| Crystal | Symmetry | Case | Theory | Result |
|---|---|---|---|---|
| Mg$_{3}$TaIr$_{4}$ | P4/mmm | Fe$_{\mathrm{Ir}}$ center, sublattice concentration 1/16 | GGA-PBEsol | a 4.377 angstrom; unit cell dimension c 6.195 angstrom; ⟨d$_{NN}$⟩ (dopant site, 8-fold coordination) 2.671 angstrom; per-atom volume change ΔV/V$_{0}$ -0.296 % |
| ZrCu$_{7}$Al$_{5}$ | Cm | - | r²SCAN | a 9.824 angstrom; cell parameter along the b axis 8.465 angstrom; unit cell dimension c 4.879 angstrom |
| SrPbHf$_{2}$O$_{6}$ | Amm2 | Bi$_{\mathrm{Hf}}$ center, sublattice concentration 1/6 | HSE | a 4.165 angstrom; cell parameter along the b axis 8.271 angstrom; unit cell dimension c 8.292 angstrom; ⟨d$_{NN}$⟩ (dopant site, 6-fold coordination) 2.198 angstrom; per-atom volume change ΔV/V$_{0}$ 1.945 % |
| SnPt$_{2}$S$_{4}$Se$_{2}$ | P3m1 | Ge$_{\mathrm{Sn}}$ center, sublattice concentration 1/4 | r2SCAN+D3(BJ) | a 3.620 angstrom; unit cell dimension c 16.45 angstrom; ⟨d$_{NN}$⟩ (dopant site, 6-fold coordination) 2.504 angstrom; per-atom volume change ΔV/V$_{0}$ -0.902 % |
| TiIrCo$_{4}$ | F$\bar{4}$3m | Nb$_{\mathrm{Ti}}$ center, with 25% niobium | GGA-PBEsol | a 6.567 angstrom; ⟨d$_{NN}$⟩ (dopant site, 16-fold coordination) 2.761 angstrom; per-atom volume change ΔV/V$_{0}$ 0.423 % |
| Mg2VO4 | Fd-3m | Fe substituting for V, 1 in 4 | GGA-PBEsol | a 8.338 angstrom; ⟨d$_{NN}$⟩ (dopant site, 4-fold coordination) 1.895 angstrom; per-atom volume change ΔV/V$_{0}$ 0.366 % |
| Sc$_{3}$Ru$_{2}$Ni | P4/mmm | - | GGA-PBEsol | a 3.173 angstrom; unit cell dimension c 9.331 angstrom; calculated density 6.995 g/cm³; average nearest-neighbor distance 2.712 angstrom; Sc–neighbour distance averaged over the 8 closest atoms 2.730 angstrom |
| Ga4Al4As5Sb3 | P3m1 | Zn substituting for Ga (site 2 of 4), 1 in 12 | r²SCAN | a 4.114 angstrom; unit cell dimension c 27.40 angstrom; ⟨d$_{NN}$⟩ (dopant site, 4-fold coordination) 2.490 angstrom; per-atom volume change ΔV/V$_{0}$ -0.374 % |